Computed values

At the DFT-LDA level, the (11-20) surface of hcp nickel (P6_3/mmc) (4.9 Å thin film) shows a density of states within about 0.2 eV of the Fermi energy of 2.122 states/eV per atom, a spin polarization ratio near the Fermi energy of -86.01 % and a highest spin moment of any atom of 0.719 Bohr magnetons.
At the EV93 level, the (010) surface of orthorhombic NiCuAl (Cmcm) (11.7 Å thin film) (remark: doubtful) shows a density of states within about 0.2 eV of the Fermi energy of 0.520 states/eV per atom.
According to r2SCAN+SOC, the (110) surface of YSc4 (I4/mmm) (7.0 Å film) has a density of states within about 0.2 eV of the Fermi energy of 2.346 states/eV per atom.
According to r²SCAN, tetragonal Ta3Mo (I4/mmm) has a density of states within about 0.2 eV of the Fermi energy of 1.006 states/eV per atom.